First-principles data

When the reaction O-H* + HfCl4 → O-HfCl3* + HCl at a full inhibitor layer of butanethiol (bound by BuSH + OH* → C4H9S* + H2O; 3.1 per nm²), less one molecule per cell, on amorphous Ta2O5 with 4.7 OH per nm² (1.27 nm² cell, gas at 10 Pa) is calculated with transition-state theory on HSE06-D3(BJ)//r²SCAN+rVV10 (remark: not checked against measurements; an unconfirmed saddle; one patch of a glass that a learned potential made; the separated products may be too high; the slab has a lower form; with estimated vibrations), the log₁₀ of the net reaction rate per surface site (s⁻¹) at 150 °C, side reactions ignored is 2.6, the log₁₀ of the net reaction rate per surface site (s⁻¹) at 250 °C, side reactions ignored is 4.0 and the log₁₀ of the net reaction rate per surface site (s⁻¹) at 350 °C, side reactions ignored is 4.1.

When an In atom (bonded to 6 O; 3.24 Å from the defect) at interstitial H (charge +1; as a hydroxyl; nearest metals In at 2.5 Å, In at 2.7 Å, In at 2.7 Å, Ga at 2.8 Å and Ga at 2.9 Å) in amorphous In-Ga-O with In:Ga = 3:1 is calculated with LAK on r²SCAN geometries (remark: such values missed their lab check, which had only other elements; a learned potential made the glass; includes a lasting rearrangement of the glass), the quadrupole coupling constant C_Q of ¹¹⁵In is 203 MHz.

When gas-phase dissociative attachment (e + Os(OH)$_{2}$ → OH + Os(OH)⁻) is calculated with PBE0-D3(BJ)//ωB97X-D3(BJ) (remark: not checked against measurements; a ground state's spin is unsure), the thermochemical reaction threshold ΔE(0 K) is 3.20 eV.

We ran PBE0-D3(BJ)/SMD//B3LYP-D4 on the aqueous cleavage of the Si-O bond of SiF3-OAs(OH)2 (a cluster model of arsenic-doped oxide) by water (extra explicit H2O: 3, medium: pure water, mechanism: associative) (remark: this method missed its lab check) and found that its Gibbs free energy barrier at 25 °C (largest rise from the reactants or any preceding minimum) is 25.9 kJ/mol and its log10(k$_{Eyring}$/s⁻¹) per bond at 25 °C in pure water is 8.3.

When the reaction O-[C4H12NSi]* + Hf(OtBu)4 → O-Hf(OtBu)3* + [C4H12NSi]OtBu (Hf(OtBu)4 = tetrakis(tert-butoxo)hafnium) at a full inhibitor layer of bis(dimethylamino)dimethylsilane (bound by SiMe2(NMe2)2 + H* → SiC4H12N* + C2H7N; 1.7 per nm²) on amorphous HfO2 with 6.7 OH per nm² (1.19 nm² cell) is calculated with ωB97M-V//r²SCAN+rVV10 (remark: not checked against measurements; crowded by its periodic images; from a constrained structure, not a true saddle; one patch of a glass that a learned potential made), the E$_{a}$ from the adsorbed state is 2.24 eV.

We ran harmonic transition-state theory on RPBE//rev-vdW-DF2 on the reaction C$_{2}$H$_{4}$* → 2 CH$_{2}$* on Si-terminated tetragonal MoSi$_{2}$(112) and found that its 200 °C forward rate constant, log10(k/s⁻¹) is -3.8, its 300 °C forward rate constant, log10(k/s⁻¹) is -0.8, its 400 °C forward rate constant, log10(k/s⁻¹) is 1.3, its log10 k$_{b}$ (s⁻¹ per site, unit coverages) at 300 °C is 0.7 and its log10 of the reactive sticking coefficient at 300 °C is -12.2.

We ran ωB97M-V//ωB97X-D3(BJ) on dissociative electron attachment to gas-phase Ge(O)H yielding GeO⁻ + H (remark: not checked against measurements) and found that its thermochemical reaction threshold ΔE(0 K) is 0.40 eV.

We ran PBE0-D3(BJ)//ωB97X-D3(BJ) on gaseous S2F2 (name: disulfur difluoride) (remark: not checked against measurements) and found that its first VDE of the corresponding monoanion is 3.24 eV.

When the reaction Ru(EtCp)2(g) + 5/2 (CH3)3CNH2(g) → Ru(s) + 43/4 C2H4(g) + 5/2 HCN(g) is calculated with RPBE//rev-vdW-DF2 (remark: this method missed its lab check, putting depositions too far uphill), the reaction energy from total electronic energies is 9.77 eV, the reaction free energy at 200 °C with each gas at 1 bar is 0.95 eV, the reaction free energy at 300 °C with each gas at 1 bar is -0.68 eV and the reaction free energy at 400 °C with each gas at 1 bar is -2.28 eV.

We ran LC-ωPBE-D3(BJ)/SMD//B3LYP-D4 on the aqueous cleavage of the Si-O bond of Si(OSi(OH)3)F2-OSi(OH)3 (a cluster model of SiO2) by water (neat H₂O, 3 added explicit H₂O, associative route other than the lowest-lying one located) (remark: this method missed its lab check) and found that its Gibbs free energy barrier at 25 °C (largest rise from the reactants or any preceding minimum) is 38.8 kJ/mol.

We ran PBEsol ΔSCF on HSE06 geometries on a Zn atom (bonded to 3 O at 1.94 to 2.00 Å and 1 In at 2.75 Å; 2.1 Å from the defect's centre; 1.5 Å into the amorphous In3GaZn2O8 from the interface) at an O vacancy with added 2 H (charge +2; 2.0 Å into the amorphous In3GaZn2O8 from the interface) in a stack of amorphous In$_{3}$GaZn$_{2}$O$_{8}$ with an amorphous Al$_{2}$O$_{3}$ overlayer (remark: atoms' shifts narrowly missed their lab check; one small model of the interface; includes a wider rearrangement of the stack; the passivant doesn't stay bonded at the defect) and found that its E$_{B}$(Zn 2p, with defect) − E$_{B}$(Zn 2p, same atom without defect) is 0.51 eV, its initial-state contribution to the Zn 2p core-level shift relative to the same atom without the defect is 0.99 eV and its screening part of the defect-induced Zn 2p core-level shift (same atom, with vs. without the defect) is -0.48 eV.

We ran optB88-vdW//r²SCAN+rVV10 on MoCl5 adsorbed on a full inhibitor layer of butanethiol (bound by BuSH → C4H9S* + H*; 0.7 per nm²) on dried non-crystalline SiO$_{2}$ featuring exposed, strained Si sites and free OH groups at an areal density of 1.4 nm⁻² (simulation cell cross-section 1.45 nm²) (remark: not checked against measurements; one patch of a glass that a learned potential made; the slab has a lower form) and found that its E$_{ads}$ of the molecule (negative = bound) is -0.98 eV.

When gas-phase YI$_{2}$(OH) fragmentation yielding YI$_{2}$ and OH is calculated with B2GP-PLYP-D3(BJ)//ωB97X-D3(BJ) (remark: not checked against measurements), the BDE(0 K) is 5.48 eV.

When one HF molecule in organosilicate glass (SiCOH) with one methyl group to three Si (modelled as Si30C10O55H30) (at one cell's lowest site, centred 2.45 Å from the nearest atom of the undisturbed glass, closest contact H to O 1.64 Å) is calculated with PBE0-D3(BJ) on r²SCAN+rVV10 geometries (remark: not checked against measurements; the glass is a bond-switching model), the insertion energy (from the gas phase, negative when bound) is -0.43 eV.

We ran r²SCAN-D4//ωB97X-D3(BJ) on the gas-phase ion-pair formation e⁻ + ZnMe2(SMe2) → ZnMe(SMe2)⁺ + CH3⁻ + e⁻ (remark: not checked against measurements) and found that its thermochemical reaction threshold ΔE(0 K) is 8.08 eV.

When the reaction N-H* + Mo(NtBu)2(NMe2)2 → N-Mo(NtBu)2(NMe2)* + HNMe2 (Mo(NtBu)2(NMe2)2 = bis(tert-butylimido)bis(dimethylamido)molybdenum) on AlN(0001) with three NH$_{2}$ and one NH$_{3}$ per four surface Al atoms (surface cell area 1.00 nm², p = 10 Pa) is calculated with transition-state theory on HSE06-D3(BJ)//r²SCAN+rVV10 (remark: r2SCAN+rVV10 missed its lab check on sticking probabilities; a lower path may exist; crowded by its periodic images; the polar slab has an unscreened field), the log₁₀ of the net reaction rate per surface site (s⁻¹) at 150 °C, side reactions ignored is -9.9, the log₁₀ of the net reaction rate per surface site (s⁻¹) at 250 °C, side reactions ignored is -9.1, the log₁₀ of the net reaction rate per surface site (s⁻¹) at 350 °C, side reactions ignored is -8.5 and the log₁₀ of the net reaction rate per surface site (s⁻¹) at 450 °C, side reactions ignored is -8.1.

We ran r²SCAN+rVV10 on the reaction Si-Si + NH3 → Si-NH2 + H-Si of one molecule with one Si-Si bond in a-Si:H with C_H = 10 at.% (simulation cell: H$_{12}$Si$_{108}$) (at one 2.45 Å bond picked for a low product, with the attacked Si bonded to 1 H and 3 Si, and the leaving Si to 4 Si at angles of 109°, 119° and 122° to the bond) (remark: a learned potential made the glass) and found that its computed E$_{g}$(Γ) before the molecule arrives is 1.25 eV, its computed supercell band gap at Γ with the unreacted molecule nearby is 1.14 eV and its computed Γ-point band gap of the product supercell is 1.24 eV.

We ran HISS on an interstitial N2 molecule in amorphous In-Ga-Zn oxide (In:Ga:Zn = 1:3:2) (at a site beside a void where it rests at charge 0 as an N2 molecule, with N bonded to no metal, and N bonded to no metal, Fermi level at the conduction band minimum, against N2 gas) (remark: a learned potential made the glass; not checked against measurements; without dispersion; one site in one model) and found that its formation energy at charge 0 is 0.93 eV.

When the S + Ge system (two neutral atoms in free space) (ΔE = E$_{pair}$ − ΣE_atom, lowest electronic state identified) is calculated with scalar-relativistic LDA (remark: not checked against measurements), the pair potential V(r) at r = 1.8 Å is -6.054 eV.

We ran PBE0-D3(BJ)//ωB97X-D3(BJ) on gas-phase dissociative attachment (e + MgCl(SH) → SH + MgCl⁻) (remark: not checked against measurements) and found that its thermochemical reaction threshold ΔE(0 K) is 1.91 eV.

When H trapped at a vacancy of C in AlTa$_{2}$C in P6$_{3}$/mmc is calculated with PBEsol on rescaled r²SCAN geometries (remark: not checked against measurements), the log10 of the vacancy concentration per host atom required to trap 50% of the H at 100 °C is -13.8, the log10 of the vacancy concentration per host atom required to trap 50% of the H at 400 °C is -7.8 and the log10 of the vacancy concentration per host atom required to trap 50% of the H at 800 °C is -5.0.

When substitutional P on an In site near the HfO$_{2}$/InP(001) interface with In-terminated InP (3.6 Å into the InP from interface 1, the upper cation-terminated (001) face of InP against HfO2, at a site bonded to 4 P) is calculated with TASK (remark: one site in one model; shallow levels aren't counted; includes a wider rearrangement of the stack; its depth differs with its charge), the stable charge state at the VBM of InP is 2 e and the stable defect charge state at E$_{F}$ = E$_{C}$ of InP is 0.00 e.

When the intermediate in the aqueous cleavage of the Si-O bond of Si(CH3)2F-OSiH3 (a cluster model of a low-k organosilicate) by HF2⁻ (3 further explicit waters, etchant at 1 mol/L, associative path; at this point: adduct) is calculated with B3LYP-D4/C-PCM, the distance between the central Si and the leaving O is 1.711 Å.

When gaseous Zr(NCO)(OMe)3⁻ (doublet, anion of: (isocyanato)trimethoxozirconium) is calculated with ωB97X-D3(BJ), the largest ∠O–Zr–O is 145 degrees.